Q: What does r2SCAN give for Li$_2$GeSSe$_2$ in Cmc2$_1$, orthorhombic?
A: The minimum optical phonon frequency ω$_{min}$ at the Γ point (imaginary modes negative) is 55.66 cm⁻¹.

Task: estimate the r2SCAN result for Sc2RuIr in P4/mmm.
Answer: incompressibility 167 GPa

Q: What does r2SCAN give for MoSn$_2$ in I4/mcm, tetragonal?
A: The D(E) averaged from about 0.2 eV below to about 0.2 eV above E$_F$ is 0.423 states/eV per atom, the directionally averaged bare plasma frequency is 3.096 eV, the in-plane Drude plasma frequency is 3.256 eV, the bulk resistivity × MFP, directional mean is 26.59 10⁻¹⁶ Ω m² and the product of resistivity and electron mean free path in the ab plane is 25.31 10⁻¹⁶ Ω m².

Task: estimate the SevenNet-l3i5 (machine-learned potential) result for In$_6$P$_2$AsSb$_3$ in P3m1, trigonal.
Answer: incompressibility 41 GPa

Q: What does BLYP give for Cu3Au-type PtCu$_3$ (+3% uniaxial strain parallel to [110])?
A: The mean atomic volume is 14 Å³/atom.

Q: What does HSE06 give for Hf$_4$InGeN$_2$ in P$\bar{6}$m2, hexagonal?
A: The D(E) averaged from about 0.2 eV below to about 0.2 eV above E$_F$ is 0.306 states/eV per atom.

Q: What does PBEsol give for CsKMnF2Cl4 in I-4m2?
A: The computed energy band gap is 1.3 eV.

Q: What does rVV10 give for MgThBr$_6$ in C2/m, monoclinic?
A: The hole eff. mass (directional harmonic avg.) is 1.501 m_0, the G$_H$ is 10.92 GPa, the Hill-averaged Young's modulus is 27.83 GPa and the Hill-averaged Poisson ratio is 0.274.

Task: estimate the HSE06 result for BiAlS$_3$ in P2$_1$/m, monoclinic (remark: doubtful: it includes the strain energy of another functional's geometry).
Answer: formation energy -0.8 eV atom⁻¹

Q: What does r2SCAN+rVV10 give for Zn$_2$SnSiO$_6$ in R3, rhombohedral?
A: The computed energy band gap is 3.1 eV.

Q: What does PBEsol give for Sr$_2$AsI in R$\bar{3}$m, rhombohedral?
A: The mean atomic volume is 35 Å³/atom.

Q: What does PBEsol+DMFT give for Ni$_7$Ge in Fm$\bar{3}$m, cubic?
A: The maximum long-time d-shell magnetic moment in the paramagnetic phase is 0.284 Bohr magnetons, the largest instantaneous d-shell moment m$_{inst}$ is 1.044 Bohr magnetons and the quasi-particle mass in units of the bare band mass is 1.949.